Task: estimate the rev-vdW-DF2 on r2SCAN+rVV10 geometries result for one Br atom on free-standing monolayer h-BN with a single B vacancy (where it lands).
Answer: size of the largest atomic moment that opposes the main one (in its PAW sphere) 0.52 μB and size of the largest atomic moment (in its PAW sphere) 0.52 μB

Q: What does HSE06-D3(BJ) on r2SCAN+rVV10 geometries give for one helium atom on suspended defect-free monolayer 1H-MoS2 (TS geometry for crossing the membrane)?
A: The size of the largest atomic moment that opposes the main one (in its PAW sphere) is 0.74 μB, the size of the largest atomic moment (in its PAW sphere) is 0.74 μB and the theoretical E_LUMO − E_HOMO at Γ (81 sheet atoms per periodic cell) is 1.49 eV.

Task: estimate the RPBE-D3(0) on r2SCAN+rVV10 geometries result for one Ar atom on free-standing graphene with a six-atom hole (one ring) (TS geometry for crossing the membrane).
Answer: size of the largest atomic moment that opposes the main one (in its PAW sphere) 0.54 μB and size of the largest atomic moment (in its PAW sphere) 0.54 μB

Q: What does rev-vdW-DF2 on r2SCAN+rVV10 geometries give for one H2 molecule on free-standing graphene with a six-atom hole (one ring) (dissociated and chemisorbed) (remark: one such state, which may not be the lowest)?
A: The size of the largest atomic moment that opposes the main one (in its PAW sphere) is 0.52 μB and the size of the largest atomic moment (in its PAW sphere) is 0.52 μB.